formula & space group & method & remark & E_form [eV per atom] \\
\hline
Ga2 La1 Pt2 Sr1 & P-3m1 & r2SCAN+SOC & - & -0.99 \\
K2ThSnS4 & P2/m & r2SCAN & - & -1.60 \\
Ru1 V4 W1 & Cmmm & PET-MAD-S 1.6 (machine-learned potential) & - & -0.23 \\
Ca2CdTeO6 & Fm-3m & r2SCAN & - & -2.02 \\
MgRhPtAl & F-43m & PBEsol & - & -0.89 \\
Cr1 N1 W1 & P4/nmm & SCAN & - & -0.20 \\
Cr4 V3 W5 & Imm2 & r2SCAN+rVV10 & - & 0.05 \\
Al2 As3 Ga2 Sb1 & Cmm2 & r2SCAN & - & -0.44 \\
Ga2 Pb1 Se2 Sn1 & R3m & r2SCAN+rVV10 & doubtful: the cells may differ in a second way, such as a distortion that only some of them made, so their differences needn't come from the stated change & -0.29 \\
Zr3NbO8 & P-43m & SCAN & - & -3.52 \\
ZnPbGeO4 & Pmc21 & r2SCAN & - & -1.07 \\
Pd1 Ti4 Zn1 & Cmmm & PET-OMat-S (machine-learned potential) & - & -0.31 \\